Calculated properties

Compound, Space group, Method, Result
La2AuGa4Al3, P-4m2, DFT-r2SCAN, interband ε2 (3 eV) 17; interband ε2 (5 eV) 7.4
CaY2, I4/mmm, DFT-r2SCAN, absorption of a small sphere in water (400 to 700 nm) 30 μm²/μm³; absorption of a small sphere in water (700 to 1350 nm) 5.7 μm²/μm³
AuAsO4, I-4, r2SCAN with spin–orbit coupling, valence spin splitting 130 meV; conduction spin splitting 62 meV
arsenic monoselenide (AsSe), P-3m1, r2SCAN+rVV10, permittivity at 633 nm (ε1) 25; permittivity at 633 nm (ε2) 37
V12AlGe3, Pmmm, DFT-r2SCAN, mean Bader basin volume (V) 12.2 Å³; mean Bader basin volume (Al) 14.3 Å³; mean Bader basin volume (Ge) 18.5 Å³
Ba3ZnSb2O9, P-3m1, DFT-r2SCAN, electron density of states mass 0.20 m_e; effective density of conduction states at 300 K 2.3e+18 per cm³; distance to the next conduction band 4.53 eV; hole mass 2.2 m_e; hole density of states mass 7.6 m_e; effective density of valence states at 300 K 5.3e+20 per cm³
LaRhN3, Cmmm, DFT-r2SCAN, reflectance (450 nm) 43 %; reflectance (550 nm) 42 %; reflectance (633 nm) 37 %; reflectance (650 nm) 37 %
ordered Cu3Sn0.5Ge0.5, Pmm2, DFT-r2SCAN, "electrons per atom (filled shells, Cu 3d) 9.8; band centre from the Fermi level (filled shells, Cu 3d) -3.38 eV; electrons per atom (filled shells, Sn 5s) 1.5; band centre from the Fermi level (filled shells, Sn 5s) -8.28 eV; electrons per atom (filled shells, Sn 5p) 3.4; band centre from the Fermi level (filled shells, Sn 5p) -4.14 eV"
Ag4HgGe2S7, Cc, DFT-r2SCAN, electron density of states mass 0.17 m_e; effective density of conduction states at 300 K 1.8e+18 per cm³; distance to the next conduction band 1.00 eV; hole mass 1.5 m_e; hole density of states mass 2.5 m_e; effective density of valence states at 300 K 9.8e+19 per cm³
ThNb3O9, P21/m, DFT-r2SCAN, states at Fermi level with spin-orbit coupling 0.11 per eV per atom
Ca4Pt2Zn3, C2/m, DFT-r2SCAN, colour CIELAB (L*) 84; colour CIELAB (a*) -4; colour CIELAB (b*) 10; colour CIELAB (C*) 11
NaZn2AlTe4, I-42m, r2SCAN+rVV10, volume 30.8 Å³ per atom
IrZn15, P-6m2, DFT-r2SCAN, mean interband ε2 from 800 to 2500 nm 55
PaCl3, Cmcm, r2SCAN+rVV10, energy above hull 34 meV/atom; cohesive energy 4.86 eV/atom; density 4.82 g/cm³; formation energy with spin-orbit coupling -2.124 eV/atom
CaFeAl3, Pm-3m, DFT-r2SCAN, absorption of a small sphere in water (400 to 700 nm) 8.5 μm²/μm³; absorption of a small sphere in water (700 to 1350 nm) 2.6 μm²/μm³
K6HgS4, P63mc, r2SCAN+rVV10, shear modulus 10.6 GPa; Young's modulus 27.8 GPa; Poisson ratio 0.31; density 2.87 g/cm³; hydrostatic bulk modulus 24.2 GPa; universal anisotropy index 0.18